Calculated properties

gaseous SbH(iPr)2, name: hydridodiisopropylantimony | binary-encounter-Bethe (BEB) theory on Hartree-Fock orbitals with an ωB97M-V threshold (remark: not checked against measurements) | Maxwellian EII rate coefficient at kT_e = 2 eV 8.2e-16 m³/s | Maxwellian EII rate coefficient at kT_e = 3 eV 5.5e-15 m³/s | Maxwellian EII rate coefficient at kT_e = 5 eV 3.2e-14 m³/s | Maxwellian EII rate coefficient at kT_e = 10 eV 1.6e-13 m³/s